Compound, Space group, Theory, Remark, Bulk over shear modulus, Longitudinal sound speed [km/s], Transverse sound speed [km/s], Mean sound speed [km/s], Debye temperature [K], Minimum lattice thermal conductivity [W/(m K)]
C8H14N4O4S2Zn, C2/c, r²SCAN+rVV10, -, 1.91, 3.98, 2.21, 2.46, 333, 0.97
Sr2CaGa, P4/mmm, DFT (r2SCAN), "metallic, and in good metals electrons carry most of the heat", 1.44, 3.60, 2.16, 2.39, 211, 0.38
Fe1 Pt3, "I4/mmm, #139", DFT (r2SCAN), "metallic, and in good metals electrons carry most of the heat", 3.01, 4.40, 2.11, 2.37, 288, 0.80
Zr2Ni2AlBi, I-42d, DFT (r2SCAN), -, 1.65, 5.32, 3.08, 3.42, 383, 0.90
Ag1 Pd9 Sc2, "P4/mmm, #123", DFT (r2SCAN), "metallic, and in good metals electrons carry most of the heat", 3.06, 4.71, 2.24, 2.52, 301, 0.82
Cr4 Nb5 Ru1, "P4/mmm, #123", DFT (r2SCAN), "metallic, and in good metals electrons carry most of the heat", 3.09, 5.78, 2.75, 3.09, 373, 1.0
vysotskite (PdS), P42/m, DFT (r2SCAN), -, 3.47, 5.10, 2.33, 2.62, 301, 0.81
Ca2 Sn1 Te3, "Immm, #71", r²SCAN+rVV10, -, 1.66, 3.95, 2.28, 2.53, 237, 0.47